{"compound": "half-Heusler HfCoBi", "space_group": "F-43m", "system": "Ru substituting for Co, 1 in 8", "method": "LAK", "remark": "doubtful", "total spin magnetic moment of the cell [μ_B]": 0.408, "maximum local spin moment [μ_B]": 0.064}
{"compound": "tetragonal Mg₂HfSiAs₄", "space_group": "No. 82", "system": "Al replacing Si, site fraction 1/4", "method": "mBJ", "remark": "doubtful", "total spin magnetic moment of the cell [μ_B]": 0.998}
{"compound": "matlockite-type BaHCl", "system": "neutral Cl vacancy, calculated in a cell of 24 atoms", "method": "DFT (PBEsol)", "total spin magnetic moment of the cell [μ_B]": 1, "maximum local spin moment [μ_B]": 0.015}
{"compound": "rhombohedral Ni₃SO₆", "space_group": "No. 146", "system": "N replacing O (4-fold site), site fraction 1/24", "method": "r2SCAN+rVV10", "remark": "not the ground state", "total spin magnetic moment of the cell [μ_B]": 23, "maximum local spin moment [μ_B]": 1.647}
{"compound": "rhombohedral ordered Ge₁.₅Si₁.₅N₄", "space_group": "No. 146", "system": "neutral Si vacancy, calculated in a cell of 28 atoms", "method": "SCAN", "total spin magnetic moment of the cell [μ_B]": 4, "maximum local spin moment [μ_B]": 0.565}
{"compound": "orthorhombic sodium nickel aluminum fluoride Na₂NiAlF₇", "space_group": "No. 74", "system": "neutral Ni vacancy, calculated in a cell of 44 atoms", "method": "PBE+U", "remark": "doubtful", "total spin magnetic moment of the cell [μ_B]": 8, "maximum local spin moment [μ_B]": 2.217}
{"compound": "Ta2O5", "space_group": "Cmmm", "system": "N substituting for O (site 3 of 3), under +0.8% of biaxial strain in the (001) plane, 5% N", "method": "DFT (PBE)", "total spin magnetic moment of the cell [μ_B]": 1, "maximum local spin moment [μ_B]": 0.467}
{"compound": "Mo2SeS3", "system": "In substituting for Mo (next to 4 S and 2 Se) in a sheet, 25% In", "method": "PBE+rVV10L", "total spin magnetic moment of the cell [μ_B]": 0.991, "maximum local spin moment [μ_B]": 0.173}